CsRb2VO4 (space group I-42m), at 2.5 GPa by GGA-PBEsol -> volume 20.0 Å³/atom
Ca2Cl3F (space group Pmn21) by GGA-PBEsol -> average high-frequency dielectric constant 3.180, static refractive index n(0) averaged over directions 1.783
NbY₃N₄ (space group Cmmm) by HSE -> volume 13.1 Å³/atom
AuPdSrSi₂ (space group F222) by PET-OMat-S (machine-learned potential) -> volume 19.4 Å³/atom
KF2 (space group R-3m) by GGA-PBEsol (remark: doubtful) -> static dielectric constant κ 7.5
NbHf₃N₄ (space group P6̄m2) by r²SCAN -> E_form -1.69 eV per atom
VMoTe₄ (space group P6̄m2), uniaxial strain ε = -4.5% along [11̄00] by PBEsol+SOC -> largest atomic spin magnetic moment 0.901 μ_B, maximum absolute local orbital moment 0.037 μ_B
VTiN (space group P4/mmm) by PET-OMat-S (machine-learned potential) -> lowest optical phonon frequency at Γ (imaginary shown as negative) 182.9 cm-1
Ca2Cu2SiGe (space group P-6m2) by PET-OMAD-S (machine-learned potential) (remark: without LO-TO splitting) -> highest Γ-point phonon frequency 311 cm-1
dhcp Pd (space group P63/mmc), +1.6% uniaxial strain along [11-20], other dimensions held by GGA-PBEsol -> lowest optical phonon frequency at Γ (imaginary shown as negative) 54.27 cm-1
TiCdN₂ (space group R3̄m), at the lattice parameters of CdHfN₂ by HSE -> computed electronic band gap 1.73 eV
Mg₃BAsO₃ (space group P6₃/mmc) by GGA-PBEsol -> lowest optical phonon frequency at Γ (imaginary shown as negative) -250.0 cm-1
Mo₃NbTa (space group R3m) by LDA (VWN) -> mean density of states in a window of roughly ±0.2 eV centred on E_F 0.543 states/eV per atom
cristobalite-type germanium oxide (space group P4₁2₁2) by r2SCAN+D3(BJ)-ATM (remark: without LO-TO splitting) -> highest Γ-point phonon frequency 944 cm-1; vs experiment: GeO2 (rutile, P42/mnm): highest zone-centre phonon 870 cm⁻¹ (single crystal, B2g, Raman)
La2PdCu3 (space group Pmm2) by GGA-PBEsol -> bulk modulus K 81 GPa
V2Tl (space group I4/mmm) by MACE-MPA-0 (machine-learned potential) -> lowest optical phonon frequency at Γ (imaginary shown as negative) 94.83 cm-1
Cu₂Ba (space group P6/mmm), at the lattice parameters of BaAu₂ by GGA-PBEsol -> mean density of states in a window of roughly ±0.2 eV centred on E_F 0.380 states/eV per atom, ⟨v_F⟩ 5.534 10⁵ m/s
ZnHg₃Te₄ (space group I4̄2m) by LDA -> bulk modulus K 48 GPa
PtSnTiS₆ (space group R3), biaxial ε_∥ = -2.4%, (0001) plane by r2SCAN+D3(BJ) (remark: without LO-TO splitting) -> highest Γ-point phonon frequency 354 cm-1
ReBaF₆ (space group R3̄) by HSE -> largest atomic spin magnetic moment 1.811 μ_B
aluminium monosulfide (space group P6₃/mmc) by rVV10 -> volume 22.2 Å³/atom
Sn₄CdS₂Se₃ (space group R3m) by r²SCAN (remark: without LO-TO splitting) -> highest Γ-point phonon frequency 315 cm-1
CsRbSbF5 (space group Amm2) by BEEF-vdW -> conduction-band effective mass 1.22 m_e
WTaGeSi₃ (space group P4mm), biaxial ε_∥ = -0.8%, (100) plane by r²SCAN -> lowest optical phonon frequency at Γ (imaginary shown as negative) 140.3 cm-1
GaAg₂CaGe (space group I4mm), at the lattice parameters of SrAg₂GaGe by MACE-MPA-0 (machine-learned potential) -> lowest optical phonon frequency at Γ (imaginary shown as negative) 45.97 cm-1
Si₄S₇O (space group P1) by HSE -> longest center-to-vertex distance in the O coordination polyhedron 1.648 Å
Bi₂Mn₂Ba (space group P3̄m1) by PBEsol+DMFT (remark: not the ground state) -> computed electronic band gap 0.00 eV
Cu₂Ni₃La (space group P6/mmm), +2.4% equibiaxial strain in (0001), other strain components zero by HSE -> mean density of states in a window of roughly ±0.2 eV centred on E_F 0.320 states/eV per atom, strain energy 13.98 meV/atom, average in-plane stress (σ_xx + σ_yy)/2 (tensile > 0) 5.998 GPa
Cs₂Ge₂O₃ (space group R3̄m), at the lattice parameters of Cs₂Sn₂O₃ by r²SCAN (remark: doubtful) -> average high-frequency dielectric constant 4.201, static refractive index n(0) averaged over directions 2.050
SnBa₃N (space group Pm3̄m) by vdW-DF2 -> computed electronic band gap 0.00 eV
VTaGe₂Si₂ (space group Amm2) by LDA -> mean density of states in a window of roughly ±0.2 eV centred on E_F 0.355 states/eV per atom
boron monophosphide (space group P6̄m2), uniaxial strain ε = -3% along [11̄00] by GFN1-xTB (tight binding) -> lowest optical phonon frequency at Γ (imaginary shown as negative) -280.1 cm-1